Simulation summary

Within r2SCAN+rVV10, trimethylgallium adsorbed on an adsorbate-free Re(0001) surface (intact molecule, surface coverage 0.95 nm^-2) (remark: at best metastable, as a reacted form is lower in r2SCAN+rVV10) is found to have a shortest Ga-Re bond length between adsorbate and surface of 2.69 angstrom, a largest change in Ga-C bond length on adsorption of 0.056 angstrom and a largest change in C-H bond length on adsorption of 0.019 angstrom.